Computed values

Au3Ti (R-3m) by r²SCAN+D3(BJ) -> mean atomic volume 17.2 Å³/atom